Crystal  Method  Remark  Activation energy for migration of the Al–vacancy pair on Mo sites [eV]
bulk diffusion of Al in Mo  RPBE  the same calculation in r2SCAN missed its lab check  1.31